First-principles data

At the HSE06 level, rhombohedral In6WO12 (R-3) (carriers: electrons) shows a me* (HSE06, lightest direction) of 0.28 m₀, a maximum eigenvalue of the electron effective mass tensor at the HSE06 level of 0.30 m₀, an assured m*_DOS,e (HSE06) of 0.28 m₀, a HSE06 Fermi surface complexity factor for electrons of 1, an assured electron complexity factor (HSE06) of 1 and a minimum same-k energy spacing from the lowest conduction band to the next near the conduction band minimum in HSE06 of 0.85 eV.
At the HSE06 level, monoclinic K2Re3S6 (C2/c) (carriers: electrons) shows a me* (HSE06, lightest direction) of 1.68 m₀, a maximum eigenvalue of the electron effective mass tensor at the HSE06 level of 5.25 m₀, an assured m*_DOS,e (HSE06) of 2.37 m₀, a HSE06 Fermi surface complexity factor for electrons of 1, an assured electron complexity factor (HSE06) of 1 and a minimum same-k energy spacing from the lowest conduction band to the next near the conduction band minimum in HSE06 of 0.00 eV.
At the HSE06 level, rhombohedral AgOTf (R-3) (carriers: electrons) shows a me* (HSE06, lightest direction) of 0.81 m₀, an assured m*_DOS,e (HSE06) of 1.80 m₀, a HSE06 Fermi surface complexity factor for electrons of 1.8, an assured electron complexity factor (HSE06) of 1.8, a minimum same-k energy spacing from the lowest conduction band to the next near the conduction band minimum in HSE06 of 2.85 eV and a smallest vertical energy difference, up to 5 eV, between the electron band and the next band near the conduction band edge in HSE06 of 2.85 eV.
At the HSE06 level, trigonal Sr2Bi2S5 (P-3m1) (carriers: electrons) shows a me* (HSE06, lightest direction) of 0.46 m₀, a maximum eigenvalue of the electron effective mass tensor at the HSE06 level of 1.83 m₀, a conduction-band DOS effective mass from HSE06 of 0.57 m₀, an assured m*_DOS,e (HSE06) of 0.57 m₀, a HSE06 Fermi surface complexity factor for electrons of 0.9 and an assured electron complexity factor (HSE06) of 0.9.
At the HSE06 level, rhombohedral tricalcium aluminate (R-3) (carriers: electrons) shows a me* (HSE06, lightest direction) of 0.45 m₀, a maximum eigenvalue of the electron effective mass tensor at the HSE06 level of 0.47 m₀, an assured m*_DOS,e (HSE06) of 0.45 m₀, a HSE06 Fermi surface complexity factor for electrons of 1, an assured electron complexity factor (HSE06) of 1 and a minimum same-k energy spacing from the lowest conduction band to the next near the conduction band minimum in HSE06 of 1.42 eV.
According to HSE06, tetragonal Cd2TeSe (P-4m2) (carriers: electrons) has a me* (HSE06, lightest direction) of 0.11 m₀, a maximum eigenvalue of the electron effective mass tensor at the HSE06 level of 0.11 m₀, an assured m*_DOS,e (HSE06) of 0.10 m₀, a HSE06 Fermi surface complexity factor for electrons of 0.9, an assured electron complexity factor (HSE06) of 0.9 and a minimum same-k energy spacing from the lowest conduction band to the next near the conduction band minimum in HSE06 of 2.21 eV.
According to HSE06, tetragonal Tl2HgSnSe4 (I-42m) (carriers: electrons) has a me* (HSE06, lightest direction) of 0.46 m₀, a maximum eigenvalue of the electron effective mass tensor at the HSE06 level of 0.56 m₀, an assured m*_DOS,e (HSE06) of 0.51 m₀, a HSE06 Fermi surface complexity factor for electrons of 1, an assured electron complexity factor (HSE06) of 1 and a minimum same-k energy spacing from the lowest conduction band to the next near the conduction band minimum in HSE06 of 1.31 eV.